{"compound": "Ta5S8", "system": "free-standing 2D crystal", "method": "r2SCAN", "work function [eV]": 5.92}
{"compound": "CsRbAuP", "space_group": "Ama2", "system": "(010) surface, 11.4 Å film", "method": "PBEsol", "work function [eV]": 2.08}
{"compound": "orthorhombic ZrPtGa2", "space_group": "Pnma, no. 62", "system": "(001) surface plane, 14.8 Å film", "method": "HSE06", "work function [eV]": 4.07}
{"compound": "rhombohedral CaRhSb2", "space_group": "R3m, no. 160", "system": "(11-20) surface plane, 8.5 Å film", "method": "PBEsol", "work function [eV]": 3.90}
{"compound": "tetragonal Mg3Sc4Al", "space_group": "P4/mmm, no. 123", "system": "(110) surface plane, 9.9 Å film", "method": "r2SCAN", "work function [eV]": 3.93}
{"compound": "tetragonal Mg3Zn2In", "space_group": "P4/mmm, no. 123", "system": "(110) surface plane, 6.9 Å film", "method": "r2SCAN", "remark": "doubtful: the cells may differ in a second way, such as a distortion that only some of them made, so their differences needn't come from the stated change", "work function [eV]": 3.99}
{"compound": "cubic CrAl12", "space_group": "Im-3, no. 204", "system": "(001) surface plane, 3.7 Å film", "method": "r2SCAN", "work function [eV]": 4.08}
{"compound": "PtAg3Zn4", "system": "film with its surfaces parallel to the (110) planes, about 8 Å thick", "method": "r2SCAN", "remark": "doubtful", "work function [eV]": 4.52}
{"compound": "Zr6C2N", "system": "film with its surfaces parallel to the (101) planes, about 10 Å thick ({301} on the underlying tetragonal axes), with Ge for the outermost C", "method": "WC", "work function [eV]": 4.65}
{"compound": "MgZrIrIn", "space_group": "F-43m", "system": "(110) surface, 4.6 Å film", "method": "SCAN+rVV10", "work function [eV]": 3.92}
{"compound": "tetragonal MgCe2Cu2", "space_group": "P4/mbm, no. 127", "system": "(100) surface plane, 3.9 Å film", "method": "r2SCAN+SOC", "work function [eV]": 2.77}
{"compound": "tetragonal CaMgCu", "space_group": "P4/nmm, no. 129", "system": "(100) surface plane, 4.2 Å film", "method": "HSE06", "work function [eV]": 2.75}
{"compound": "tetragonal Ni4Zn", "space_group": "I4/m, no. 87", "system": "(101) surface plane, 8.9 Å film", "method": "optPBE-vdW", "work function [eV]": 4.67}
{"compound": "Al2AsSb", "space_group": "R-3m", "system": "(010) surface, 7.6 Å film", "method": "optB88-vdW", "work function [eV]": 4.87}
{"compound": "hexagonal ScNb2B6", "space_group": "P6/mmm, no. 191", "system": "(10-10) surface plane, 18.6 Å film", "method": "HSE06", "work function [eV]": 5.02}
{"compound": "Rh2CuAl3", "space_group": "P4/mmm", "system": "(101) surface, 11.2 Å film", "method": "vdW-DF-cx", "work function [eV]": 3.99}
{"compound": "tetragonal ytterbium nickel borocarbide", "space_group": "I4/mmm, no. 139", "system": "(100) surface plane, 5.2 Å film", "method": "PBEsol", "work function [eV]": 4.12}
{"compound": "IrInO4", "space_group": "P21/c", "system": "(001) surface, 10.5 Å film", "method": "r2SCAN", "remark": "doubtful: the smearing may have much effect on the result", "work function [eV]": 5.76}
{"compound": "tetragonal YPd2Si2", "space_group": "I4/mmm, no. 139", "system": "(100) surface plane, 12.3 Å film", "method": "MS-PBEl", "work function [eV]": 4.22}
{"compound": "rhombohedral BaRh2Sb", "space_group": "R-3m, no. 166", "system": "(10-10) surface plane, 7.8 Å film", "method": "r2SCAN", "work function [eV]": 3.09}
{"compound": "rhombohedral Sc4Ru3Ga", "space_group": "R-3m, no. 166", "system": "(10-10) surface plane, 3.9 Å film", "method": "PBEsol", "work function [eV]": 3.16}
{"compound": "tetragonal RhPd5", "space_group": "P4/mmm, no. 123", "system": "(101) surface plane, 8.0 Å film", "method": "r2SCAN", "work function [eV]": 4.83}
{"compound": "SrAgCu", "space_group": "P-6m2", "system": "(11-20) surface, 13.4 Å film", "method": "WC", "work function [eV]": 3.22}
{"compound": "orthorhombic La3Pt3Ni", "space_group": "Imm2, no. 44", "system": "(100) surface plane, 6.0 Å film", "method": "r2SCAN", "work function [eV]": 3.47}